Computed values

compound	system	theory	remark	result
amorphous SiO2 film surface with an areal OH density of 4.1/nm²	PCl3 adsorbed, lateral cell area: 1.45 nm²	transition-state theory on rev-vdW-DF2//r2SCAN+rVV10	not checked against measurements; one patch of a glass that a learned potential made; the slab has a lower form	activation energy for molecular desorption from the Arrhenius equation at 250 °C 0.47 eV; decadic logarithm of the molecular desorption rate constant in s⁻¹ at 150 °C 10.3; decadic logarithm of the molecular desorption rate constant in s⁻¹ at 250 °C 11.4; decadic logarithm of the molecular desorption rate constant in s⁻¹ at 350 °C 12.1; decadic logarithm of the molecular desorption rate constant in s⁻¹ at 450 °C 12.6
single Rh atom on freestanding pristine monolayer ZrS2 in the 1T phase	adatom at its adsorption site, supercell with 48 sheet atoms	HSE06+rVV10 on r2SCAN+rVV10 geometries	-	highest occupied molecular orbital (HOMO) energy with respect to the vacuum on the atom's side of the sheet -6.34 eV; lowest unoccupied eigenvalue aligned to the electrostatic vacuum potential on the atom's side -5.06 eV
4H-carborundum	C antisite on the Si site complexed with H in an interstitial position, 4H polytype, charge 0, spin 1/2, on the hexagonal site of Si, about Cs symmetry, nucleus: Si with 4 C at 1.88 to 1.90 Å, 2.62 Å from the atom with the most spin, mean of 2 alike	r2SCAN on HSE06 geometries	the isotropic part lacks core polarization	A_iso(²⁹Si) -64.6 MHz; axial component b of the ²⁹Si hyperfine tensor (A∥ = a + 2b) -3.60 MHz
gaseous MoH(CO)3⁺	singlet, cation of: tricarbonylhydridomolybdenum	ωB97M-V//ωB97X-D3(BJ)	-	S–T gap E_triplet − E_singlet (without ZPVE) 0.27 eV